{"compound": "amorphous SiO2 with 4.1 OH per nm²", "system": "gain peak (mostly the antisymmetric C-H stretch of CH3 bonded to Si) in the infrared difference spectrum (after less before, reacting groups only, field normal to the surface, 20 cm-1 line width) of the step O-H* + SiMe3Cl → O-SiMe2Cl* + CH4, 1.5 nm² cell", "method": "r²SCAN+rVV10", "remark": "such values missed their lab check in r2SCAN+rVV10; one small patch, and a learned potential made the glass; the product may have lower forms", "ω_harm [cm⁻¹]": 3116}
{"compound": "non-crystalline silicon oxycarbide containing 9 atom % C but no H (simulation cell Si₄₂C₁₀O₆₄)", "system": "reaction Si-C + H2O → Si-OH + H-C of one molecule with one Si-C bond, at one 1.94 Å bond picked for a low transition state, with the attacked Si bonded to 3 O and 1 C, and the leaving C to 4 Si at angles of 106°, 110° and 114° to the bond, at the transition state", "method": "r²SCAN+rVV10", "remark": "the glass is a bond-switching model", "imaginary frequency (rest of the glass fixed) [cm⁻¹]": 291, "internuclear distance r between the attacked silicon and the leaving carbon [Å]": 2.88, "distance between the attacked Si and the O of the molecule [Å]": 1.76, "distance between the O of the molecule and the transferred H [Å]": 1.00, "distance of the transferred hydrogen atom from the leaving carbon atom [Å]": 1.93}
{"compound": "beta-Si3N4", "space_group": "P63/m", "system": "Sn on Si's site, charge -1, spin 1/2, about Cs symmetry, nucleus: Si with 4 N at 1.71 to 1.73 Å, 5.88 Å from the atom with the most spin, mean of 2 alike", "method": "HSE06", "remark": "this charge is never the stable one; the isotropic part lacks core polarization", "weakest principal silicon-29 hyperfine coupling [MHz]": -6.50, "intermediate-magnitude principal value of the ²⁹Si hyperfine tensor [MHz]": -6.58, "²⁹Si principal hyperfine coupling constant of largest magnitude [MHz]": -7.48}
{"compound": "gaseous (SiMeCl2)2", "system": "name: 1,1,2,2-tetrachloro-1,2-dimethyldisilane", "method": "ωB97X-D3(BJ)", "distance between bonded carbon and hydrogen atoms [Å]": 1.101, "distance between bonded silicon and carbon atoms [Å]": 1.846, "distance between bonded silicon and chlorine atoms [Å]": 2.055, "Si–Si interatomic distance [Å]": 2.312}
{"compound": "substitutional S on the Al site at the Σ3 (112)[1-10] symmetric tilt grain boundary of CsCl-type NiAl", "system": "0.80 nm² per solute atom", "method": "r2SCAN", "remark": "not checked against measurements", "Rice-Wang embrittlement energy per solute atom, signed negative for embrittlers and positive for cohesion enhancers, solute at its lowest-energy site on either fracture surface [eV]": -2.34, "W_sep(segregated) − W_sep(clean), solute at the lowest-energy site on either fracture surface [J/m^2]": -0.47, "FS segregation energy of the solute from a substitutional site in bulk NiAl, minimum-energy site on either fracture surface (negative = bound) [eV]": -3.16}
{"compound": "dissociation of CH₃C(CH₃)N* into CH₃C(CH₂)N* and H* on N-terminated ε-TaN(10-11)", "method": "r²SCAN+rVV10//rev-vdW-DF2", "remark": "not checked against measurements", "reaction energy relative to isolated adsorbed species, without coadsorbate interactions [eV]": -1.35}
{"compound": "am-Ga₂O₃", "system": "O atom (neighbours Ga at 1.90 Å (which has 4 O), Ga at 2.00 Å (4 O), Ga at 2.12 Å (4 O), Ga at 2.14 Å (5 O); 2.28 Å from the defect) at an O vacancy (charge 0; the missing O was bonded to 3 Ga; nearest metals Ga at 1.5 Å, Ga at 1.7 Å, Ga at 2.0 Å, Ga at 2.8 Å and Ga at 3.1 Å), 1 eV broadening, energies calibrated against the measured ZnO peak", "method": "LAK with a full core hole on r²SCAN geometries", "remark": "not checked against measurements; a learned potential made the glass", "absorption cross-section at the only O K-edge peak [Mb]": 1.37}
{"compound": "rock-salt MgO", "system": "C_{O} defect, charge -1, spin 1/2, about D3d symmetry, nucleus: O with 6 Mg at 2.10 to 2.11 Å, 5.95 Å from the atom with the most spin, mean of 6 alike", "method": "r²SCAN on HSE06 geometries", "remark": "in a test radical the isotropic part was over 25% off the all-electron value", "Fermi contact hyperfine coupling a_iso of ¹⁷O [MHz]": -0.53, "axial component of the ¹⁷O hyperfine tensor, (A∥ − A_iso)/2 [MHz]": -0.21}
{"compound": "gas-phase oxidative addition Rh(C2H4)Cp + HCl → RhH(C2H4)CpCl", "method": "ωB97X-D3(BJ)", "d(Cl–H) of the broken bond in the product [Å]": 2.58, "BO_Mayer(Cl–H) of the broken bond in the product": 0.00, "distance between the newly bonded Rh and Cl atoms in the product [Å]": 2.33, "Rh-Cl Mayer BO (bond formed, product)": 0.82, "distance between the newly bonded Rh and H atoms in the product [Å]": 1.53, "Rh-H Mayer BO (bond formed, product)": 0.82}
{"compound": "bare Ru(0001)", "system": "tetrakis(ethylmethylamido)hafnium adsorbed on a full inhibitor layer of (dimethylamino)trimethylsilane (bound by SiMe3(NMe2) → SiC5H14N* + ½ H2; 1.9 per nm²), less one molecule per cell,, 1.57 nm² cell, gas at 10 Pa", "method": "transition-state theory on rev-vdW-DF2//r²SCAN+rVV10", "remark": "not checked against measurements; the inhibitors move aside, over an unknown barrier; with estimated vibrations", "common logarithm of the fraction of sites occupied by the intact molecule at equilibrium at 250 °C, disregarding reactions": 0.0}
{"compound": "gaseous Zr(NMe2)", "system": "name: (dimethylamido)zirconium", "method": "ωB97M-V//ωB97X-D3(BJ)", "remark": "a ground state's spin is unsure", "cation relaxation energy (E_rearranged − E_neutral geometry) [eV]": -0.10}
{"compound": "tetragonal (P42/nmc) ZrO2 with Si on 6.25% of the cation sites and uncompensated vacancies on 3.12% of the O sites", "system": "stress-free, one quasi-random Zr30Si2O62 cell", "method": "HSE06", "remark": "the same calculation in r2SCAN+rVV10 missed its lab check", "one third of the trace of the static dielectric tensor at fixed strain": 53.2, "lowest principal low-frequency permittivity at constant strain, electronic plus ionic": 27.3, "intermediate principal clamped static permittivity ε^S": 42.5, "largest principal static relative permittivity ε^S": 89.7}
{"compound": "polar orthorhombic (space group No. 29) HfO₂ co-substituted with Y (12.5% of cation sites) and Si (6.25% of cation sites) plus compensating O-site vacancies (3.12% of O sites)", "system": "zero external stress, random alloy modelled by one Hf₂₆Y₄Si₂O₆₂ SQS", "method": "r²SCAN+rVV10", "remark": "not checked against measurements; the polar phase is strongly distorted", "lattice parameter a [Å]": 5.259, "b-axis lattice parameter [Å]": 5.058, "c-axis lattice constant [Å]": 5.093}
{"compound": "cubic TaC", "space_group": "Fm-3m", "system": "V_C–Cl complex, Cl neighboring 6 Ta and 12 C, vacancy creation included, reference states: Cl₂(g) for added Cl, elemental carbon for removed C", "method": "PBEsol on rescaled r²SCAN geometries", "remark": "not checked against measurements", "E_sol (no ZPE) [eV]": 3.09, "solution energy with zero-point vibrational energy (ZPVE) evaluated at the r2SCAN level [eV]": 3.14}
{"compound": "gaseous W(CO)3(NH3)", "system": "name: amminetricarbonyltungsten", "method": "ωB97M-V//ωB97X-D3(BJ)", "proportion of W 6s character in the extra electron's orbital in the optimised anion structure [%]": 24, "proportion of W 5d character in the extra electron's orbital in the optimised anion structure [%]": 17, "proportion of C 2p character in the extra electron's orbital in the optimised anion structure [%]": 10, "proportion of C 2s character in the extra electron's orbital in the optimised anion structure [%]": 7, "proportion of H 1s character in the extra electron's orbital in the optimised anion structure [%]": 4, "weight of the relaxed anion's excess-electron orbital outside the span of the occupied free-atom shells [%]": 34}
{"compound": "a-InGaZnO₄ (cooling rate 3 K/ps)", "system": "O atom (bonded to 3 Ga; 2.90 Å from the defect) at interstitial H (charge -1; as H on metal; nearest metals Zn at 1.7 Å, Zn at 1.9 Å, In at 2.2 Å, Ga at 2.7 Å and Ga at 3.1 Å)", "method": "r2SCAN", "remark": "not checked against measurements; a learned potential made the glass; usually not the lowest form at this charge; includes a lasting rearrangement of the glass; without the cell's charged background, about 0.2 eV higher per unit of positive charge; with the core hole its sign may differ", "initial-state O 1s binding energy relative to the average for oxygen in the defect-free film [eV]": -0.01, "O 1s binding energy shift in the initial-state approximation, relative to the same atom without the defect [eV]": 0.16}
{"compound": "Mn segregant at the Ta-terminated Mo(110)/WC-type TaN(0001) coincidence interface", "system": "one solute per 1.05 nm² of interface, lattice-matched at 15:14 surface cells with a 0.4° twist, mismatch strain of 1.4% and -0.7% taken up by TaN", "method": "r2SCAN", "remark": "not checked against measurements; an idealized interface, with no sites tried inside the TaN; the host has moments that may be an artifact", "free-surface segregation energy of a substitutional solute in molybdenum, segregated to the Mo fracture surface (negative if bound) [eV]": -0.65}
{"compound": "reaction Ir(C2H4)(Cp)* → Ir(Cp)* + C2H4* on Si-terminated IrSi(011) (axes b < a < c)", "method": "r²SCAN+rVV10//rev-vdW-DF2", "remark": "the same calculation in rev-vdW-DF2 missed its lab check", "activation energy from the adsorbed reactant [eV]": 0.53}
{"compound": "monoclinic ZrO₂", "system": "Zr-vacancy-assisted migration of Zr-site Hf, path: the lowest for long-range travel along one line, charge -4", "method": "r2SCAN", "remark": "not checked against measurements", "activation energy for migration [eV]": 2.85}
{"compound": "monoclinic HfZrO₄", "space_group": "Pc", "system": "V_{O} defect, chemically ordered alloy, most stable configuration at every charge state", "method": "DD-r²SCAN", "remark": "not checked against measurements", "charge-state +1 relaxation volume, Fermi level pinned to the valence band edge [Å3]": -1.0, "ΔV_rel (q = +1, EF = EC) [Å3]": 1.1}
{"compound": "V_O with added N near the a-SiO₂/a-InGaZnO₄ interface (model 2)", "system": "0.5 Å deep in a-SiO₂, measured from interface 2", "method": "HSE06", "remark": "one site in one model; a metastable level; this method missed its lab check", "(+2/+1) charge transition level above the VBM of amorphous InGaZnO₄ [eV]": 1.95, "(+1/0) charge transition level above the VBM of amorphous InGaZnO₄ [eV]": 1.68}
{"compound": "cubic ZnS", "system": "P_{S} defect, most favourable atomic arrangement for each defect charge", "method": "HSE06", "remark": "not checked against measurements", "(0/1−) charge transition level above the VBM [eV]": 0.85, "pressure coefficient of ε(0/-1) − EV [meV/GPa]": -7, "pressure coefficient of the depth of the (0/-1) charge transition level below the conduction band edge [meV/GPa]": 71, "experiment": "ZnS (phase not stated): defect level above the valence band 550 meV (for P, acceptor)"}
{"compound": "F⁻-promoted hydrolytic cleavage of the Si–N bond of Si(NH₂)₂F-NHSiH₃ (a cluster representing silicon nitride) in water", "system": "plus 3 explicit H2O, etchant conc. 1 M, proceeding associatively", "method": "PBE0-D3(BJ)/SMD//B3LYP-D4", "remark": "this method missed its lab check", "G_rel of the reactant complex (RC) at 25 °C, with the infinitely separated reactants set to zero [kJ mol⁻¹]": 17.3, "activation free energy ΔG‡ from the isolated reactants to TS1 at 25 °C (H transfer with formation of the Si-O bond) [kJ mol⁻¹]": 63.6, "G_rel of the 1st intermediate (adduct, T = 25 °C, referenced to separated reactants) [kJ mol⁻¹]": 39.4, "G(TS2, 2 H transfers) − G(separated reactants) at 25 °C [kJ mol⁻¹]": 42.6, "ΔG of the second intermediate vs. separated reactants (adduct, 25 °C) [kJ mol⁻¹]": -15.3, "free energy at 25 °C of the third activated complex (2 hydrogen transfers) with the separated reactants taken as zero [kJ mol⁻¹]": 45.4}
{"compound": "diamond cubic Si", "space_group": "Fd-3m", "system": "Moᵢ defect, charge state q = 0", "method": "r2SCAN", "shortest Mo–Si interatomic distance [Å]": 2.43, "Mo–Si stretching force constant for the nearest Si atom [eV/Å²]": 5.9, "interatomic distance r between Mo and its 2nd–4th closest Si atoms [Å]": 2.44, "Mo–Si stretching force constant for the 2nd to 4th nearest Si atoms [eV/Å²]": 5.9, "Mo–Si distance (5th to 10th nearest Si atoms) [Å]": 2.75, "k_stretch(Mo–Si) for the 5th–10th nearest Si [eV/Å²]": 2.8}
{"compound": "isolated system of one neutral argon atom and one neutral potassium atom", "system": "collision: head-on, energy: CM frame, electronic state: lowest found", "method": "scalar-relativistic MP2", "remark": "not checked against measurements", "internuclear separation at closest approach for E = 1 eV [Å]": 2.383, "internuclear separation at closest approach for E = 3 eV [Å]": 2.074, "internuclear separation at closest approach for E = 10 eV [Å]": 1.724, "internuclear separation at closest approach for E = 30 eV [Å]": 1.376, "internuclear separation at closest approach for E = 100 eV [Å]": 0.989, "internuclear separation at closest approach for E = 300 eV [Å]": 0.724}
{"compound": "the reaction Ti(CH3)Cl2* → Ti(CH3)Cl* + Cl* on Al-terminated γ-TiAl(110)", "method": "harmonic transition-state theory on rev-vdW-DF2", "remark": "this method missed its lab check on barriers; no saddle was found on the path", "log10(kf/s⁻¹) at 200 °C": 9.6, "log10(kf/s⁻¹) at 300 °C": 10.4, "log10(kf/s⁻¹) at 400 °C": 11.0, "base-10 logarithm of the per-site reverse rate constant in s⁻¹ at 300 °C and unit coverages": 13.0}
{"compound": "short-circuited Pt(001)/BaTiO₃(001)/Pt(001) capacitor with a tetragonal P4mm film", "system": "9 cation planes thick, ending in TiO2, fcc Pt strained to fit the film, abrupt single-domain model, polarity named as it started", "method": "TASK on r²SCAN+rVV10 geometries", "remark": "not checked against measurements; the film is so thin that its interfaces distort its middle; the film lost most of its polarization as it relaxed; carriers spilled into the film in r2SCAN+rVV10, so barriers and fields reflect a pinned band edge, not the interface", "through-thickness electric field in the film (positive along P, negative against it) [MV/cm]": -0.4}
{"compound": "D023 Al3Zr", "space_group": "I4/mmm", "system": "(101) top surface, current in that plane and perpendicular to [010], single crystal with fully diffuse surfaces, D023 structure", "method": "r²SCAN + a Boltzmann size-effect model", "remark": "not checked against measurements; its bulk resistivity comes from a calculation that missed its lab check", "thin-film resistivity at 295 K and 5 nm thickness [uOhm cm]": 45.8, "thin-film resistivity at 295 K and 10 nm thickness [uOhm cm]": 31.7, "thin-film resistivity at 295 K and 20 nm thickness [uOhm cm]": 23.9}
{"compound": "4H-polytype SiC, (0001) surface with bilayer steps, remaining dangling bonds terminated by H", "system": "reaction C3H8(g) → CH(CH3)2* + H* (dissociative adsorption; CH(CH3)2 goes to the Si atom and H to the C atom) at an atom of a step's edge and the lower terrace's nearest (bare C and bare Si), slab model with a 2.62 nm² lateral cell", "method": "HSE06-D3(BJ)//r²SCAN+rVV10", "remark": "not checked against measurements", "adsorption energy before reaction (negative if bound) [eV]": -0.40, "ΔE_rxn from the separated reactants to the product [eV]": -2.64}
{"compound": "wurtzite GaN with Yb on 8.33% of the cation sites", "system": "stress-free, one quasi-random Ga44Yb4N48 cell", "method": "r²SCAN+rVV10", "effective CN of Ga": 4.0, "mean bond length around Ga [Å]": 1.951, "effective CN of Yb": 4.0, "mean bond length around Yb [Å]": 2.161, "effective CN of N": 3.9, "mean bond length around N [Å]": 1.959}
{"compound": "bare (0001) surface of α-Al₂O₃", "system": "ordered monolayer of the sulfonic acid C4H10O3S (R-SO3H → RSO3* + H*, R = butyl, H* on a surface anion)", "method": "optB88-vdW on rev-vdW-DF2 geometries", "remark": "not checked against measurements; a small difference, which magnifies errors", "grafting energy per additional molecule between grafting densities of 2.56 and 3.41 nm⁻² (negative = favourable) [eV]": -3.4, "grafting energy per additional molecule between grafting densities of 3.41 and 5.11 nm⁻² (negative = favourable) [eV]": -2.0}
{"compound": "CuAu-I GaAlAs₂", "system": "Na_{Al} defect, chemically ordered alloy, elemental reservoirs (Δμi = 0 for all species)", "method": "rev-vdW-DF2 with HSE06 band edges", "remark": "not checked against measurements", "E_form (EF at midgap) [eV]": 2.44, "most stable charge state with the Fermi level at midgap [e]": -2}